Calculated properties

Formula, Space group, Case, Theory, Remark, ΔE_sub [eV]
rock-salt ZrC, Fm-3m, "point defect Cd_{Zr}, 1-in-16 replacement", optB88-vdW, doubtful: it includes the strain energy of another functional's geometry, 6.6
Sb2AsS2, C2/m, "point defect Al_{As}, 1-in-6 replacement", r2SCAN+D3(BJ)-ATM, -, 0.7
Ti5Ge3, P-31m, "point defect Sb_{Ge}, 1-in-18 replacement", BEEF-vdW, -, 0.7
SrH4O2Cl2, C2/c, "point defect Br_{Cl}, 1-in-8 replacement", rVV10, -, 0.5
SrLaTi2O6, Pmn21, "C substituting for O (site 3 of 4), 1 in 24", r²SCAN, -, 5.8
rutile RuO2, -, "point defect Br_{O}, 1-in-16 replacement", optB88-vdW, doubtful: it includes the strain energy of another functional's geometry, 3.9
cubic La2O3, Ia-3, "Ta substituting for La (site 1 of 2), 1 in 16", mBEEF, doubtful: it includes the strain energy of another functional's geometry, 5.2
Ca3Cu2Ni2As4, P-3m1, "point defect Hf_{Ca} (next to 6 As and 6 Cu), 1-in-9 replacement", SevenNet-0 (machine-learned potential), -, 0.8
VRh2Ga, P4/mmm, "point defect Cu_{Rh}, 1-in-16 replacement", r2SCAN+SOC, -, 1.2
Ba4Ta2O9, P63/m, "Cd substituting for Ta, 1 in 4", r²SCAN, -, 12.8
PtZn7, Fm-3m, "Au substituting for Pt, 1 in 4", HSE06, doubtful, 1.3
1T-ZrTe2, P-3m1, "point defect Mg_{Zr}, 1-in-9 replacement", r2SCAN+rVV10, -, 2.0
delta-Al3Ni2, -, "point defect As_{Ni}, 1-in-18 replacement", PBEsol, -, 2.2
Sr2Mg2SiGe, P4mm, "point defect Pb_{Mg}, 1-in-8 replacement", vdW-DF-cx, doubtful: it includes the strain energy of another functional's geometry, 1.2
ordered Mg0.5Hg0.5O, R-3m, "point defect Ca_{Mg}, 1-in-13 replacement", r²SCAN, -, -0.6
Mg3HfTi2N6, C2/m, "point defect S_{N} (site 2 of 2), 1-in-18 replacement", PET-OMat-S (machine-learned potential), -, 1.1